{"formula": "zinc-blende Ge0.5Si0.5", "sg": "F-43m", "case": "Cr_{Si} defect, ordered configuration, charge state 0, spin S = 2/2, n_def = 1 × 10²⁰ cm⁻³", "xc": "HSE06 (partly with r²SCAN force constants) + T-matrix and Boltzmann transport", "remark": "the same calculation in r2SCAN missed its lab check; leaves out scattering by the defect's spin or reorientation; from a small supercell, whose images affect the defect strongly; the real, disordered material conducts heat much less well", "phonon thermal conductivity at 300 K with the defect's mass mismatch but unchanged force constants [W/mK]": 116, "lattice thermal conductivity κ_L at 300 K including only the force-constant perturbation of the defect [W/mK]": 48.7}
{"formula": "one Au atom on free-standing monolayer 1H-WSe2 with O in place of one Se of the upper face", "xc": "RPBE on r²SCAN+rVV10 geometries", "remark": "the same calculation in r2SCAN+rVV10 missed its lab check", "E_sheet + E_free atom − E_sheet+atom at the most stable site [eV]": 0.27, "E_TS (through-sheet penetration, free atom = 0) [eV]": 4.66, "ΔE_min (ref. adatom on pristine sheet) [eV]": -0.01, "energy change from an adatom on the pristine sheet to the transition state for crossing the sheet [eV]": 4.91}
{"formula": "H_ad on the (111) face of Rh", "case": "H at its most stable site, 1.8 atoms/nm²", "xc": "RPBE on rescaled rev-vdW-DF2 geometries", "remark": "the same calculation in rev-vdW-DF2 missed its lab check on pure metals", "ΔE_H = E(H*) − E(*) − ½ E(H2, gas) [eV]": -0.38}
{"formula": "interstitial O segregated to the (112)[1-10] STGB of the θ phase CuAl2", "case": "one segregated atom for every 0.83 nm² of boundary", "xc": "PBEsol", "remark": "not checked against measurements; the fracture surfaces are metastable", "ΔW_sep per solute atom (Rice-Wang), as-cleaved solute site, negative for embrittlement [eV]": -0.03}
{"formula": "O-deficient site (V_O) with added N close to the a-SiO2/a-InGaZnO4 interface", "case": "1.3 Å from interface 1 on the amorphous InGaZnO4 side", "xc": "r2SCAN", "remark": "one site in one model; a lower structure may be missing; not checked against measurements", "dissociation energy for release of a free N atom, E_F at midgap of a-InGaZnO4 [eV]": 1.77, "nitrogen binding energy (positive when bound, relative to the free atom) for E_F at the bottom of the conduction band of amorphous InGaZnO4 [eV]": 3.47}
{"formula": "In-Ga-Zn oxide (amorphous, 3:1:1 metal atomic ratio)", "case": "42 In atoms, pristine, quenched model 3", "xc": "HSE06 on r²SCAN geometries", "remark": "such values missed their lab check, which had only other elements; a learned potential made the glass", "all-site mean magnitude of C_Q (e²qQ/h) for ¹¹⁵In [MHz]": 205, "⟨abs(C_Q)⟩ of ¹¹⁵In over the 18 sites with 5 In–O bonds each [MHz]": 224, "⟨abs(C_Q)⟩ of ¹¹⁵In over the 23 sites with 6 In–O bonds each [MHz]": 189}
{"formula": "Ir(111)-(2×2) with 0.25 ML of O in fcc sites", "case": "C atom (in C2H5; bonded to 2 H and C, and to O of the surface) of reacted GaEt3 (split into C2H5Ga (on Ir and O), C2H5 (on O) and C2H5 (on Ir)), coverage = 0.98/nm2", "xc": "PBEsol ΔSCF on r²SCAN+rVV10 geometries", "remark": "its lab check passed, but had no case like this; other products may be lower", "C 1s binding energy (referenced to the Fermi level, calibrated to one measured line) [eV]": 285.37}
{"formula": "hydroxylated ZrO2(-111) in the monoclinic phase, with 4.5 bridging OH/nm²", "case": "reaction O-H* + MoOF4 → O-MoF4(OH)*, 1.33 nm² supercell", "xc": "ωB97M-V//r²SCAN+rVV10", "remark": "not checked against measurements; other bonds change too", "reaction energy to the adsorbed products, relative to the separated reactants [eV]": -2.71}
{"formula": "gaseous Si(NMe2)3(SMe)", "xc": "PBE0-D3(BJ)", "μ [D]": 1.70, "energy of the highest occupied molecular orbital [eV]": -5.97, "calculated frontier orbital energy gap [eV]": 5.69, "vibrational zero-point energy [kJ mol⁻¹]": 759.1, "standard molar entropy at 298 K [J/(mol K)]": 566, "strongest IR band position (harmonic) [cm⁻¹]": 1025}
{"formula": "Sc-doped wurtzite GaN with Sc on 50% of cation sites", "case": "(0001) layer biaxially strained by +3%, one Ga24Sc24N48 quasirandom cell, no configurational averaging", "xc": "LDA", "remark": "not checked against measurements", "longitudinal wave velocity along the c axis at constant electric displacement [km/s]": 6.82}
{"formula": "Si2H6 adsorbed on Si-terminated ZrSi2(021) (axes c < a < b)", "xc": "r²SCAN+rVV10//rev-vdW-DF2", "remark": "the same calculation in rev-vdW-DF2 missed its lab check on binding energies; a pose with a barely broken bond is lower; some starts fell apart, so it may be short-lived", "harmonic Gibbs free energy of adsorption at 10 Pa and 200 °C [eV]": 0.66, "harmonic Gibbs free energy of adsorption at 10 Pa and 300 °C [eV]": 0.90, "harmonic Gibbs free energy of adsorption at 10 Pa and 400 °C [eV]": 1.14}
{"formula": "In-Ga-Zn oxide (amorphous, 1:3:2 metal atomic ratio)", "case": "O atom (bonded to 2 Ga and 1 Zn; 3.73 Å from the defect) at an O vacancy holding one H (charge -1; as H on metal; the missing O was bonded to 1 Ga and 3 Zn; nearest metals Ga at 1.6 Å, Zn at 1.6 Å, Ga at 2.0 Å, Ga at 3.2 Å and Ga at 3.3 Å)", "xc": "LAK on r²SCAN geometries", "remark": "such values missed their lab check; a learned potential made the glass; it may ionize in a larger cell; metals trap two of the electrons, and in HSE06 such forms are almost never as stable as charge +1", "nuclear quadrupole coupling constant C_Q of ¹⁷O [MHz]": 4.87}
{"formula": "zircon-type HfO4Si", "case": "Sb_{Hf} defect, best-case growth conditions for incorporation, μ_Sb = -2.29 eV and μ_Hf = -9.45 eV with the elemental standard states as zero", "xc": "r²SCAN with HSE06 band edges + a polaron self-interaction correction", "remark": "not checked against measurements", "formation energy E_f of the defect with charge 0 for a Fermi level at the top of the valence band [eV]": 1.98}
{"formula": "amorphous In-Ga-Zn oxide (In:Ga:Zn = 1:1:2)", "case": "O atom (neighbours Ga at 1.91 Å (which has 4 O), Zn at 1.98 Å (4 O), Zn at 2.11 Å (4 O), In at 2.45 Å (6 O), Zn at 2.45 Å (4 O)), defect-free, quenched sample 3, rearranged to a lower form, 1 eV broadening, energy scale calibrated to ZnO's measured peak", "xc": "LAK with a full core hole on r²SCAN geometries", "remark": "not checked against measurements; a learned potential made the glass", "O K-edge XANES peak height (absolute cross section, peak 1 of 3) [Mb]": 1.03, "maximum cross-section σ_max of O K-edge absorption peak 2 of 3 [Mb]": 1.00, "O K-edge XANES intensity at the top of peak 3 of 3 (as a cross section) [Mb]": 0.34}
{"formula": "indium gallium zinc oxide InGaZnO4", "sg": "P2/m", "case": "F_{i} defect, Ga and Zn ordered in rows, charge 0, spin 1/2, about Cs symmetry, nucleus: Ga with 4 O at 1.81 to 1.86 Å, 1.81 Å from the atom with the most spin", "xc": "HSE06", "remark": "the isotropic part lacks core polarization", "⁶⁹Ga isotropic hyperfine coupling [MHz]": -78.9, "axial hyperfine coupling constant b of ⁶⁹Ga (with A∥ = a + 2b) [MHz]": 1.49}
{"formula": "RuAl", "sg": "Pm-3m", "case": "dissolved Ti, rich limits set by the pure elements or spontaneous vacancies, ignoring other compounds", "xc": "optB86b-vdW on r²SCAN geometries", "remark": "the same calculation in r2SCAN missed its lab check; this route is in doubt", "equilibrium activation energy for diffusion by the Ru vacancy mechanism, relative to its most stable site (Ru-rich limit) [eV]": 5.56, "equilibrium activation energy Q for diffusion via Al vacancies in the Ru-rich limit, measured from its lowest-energy site [eV]": 5.71, "equilibrium activation energy Q for diffusion via Ru vacancies in the Al-rich limit, measured from its lowest-energy site [eV]": 2.37, "equilibrium activation energy for diffusion by the Al vacancy mechanism, relative to its most stable site (Al-rich limit) [eV]": 7.55}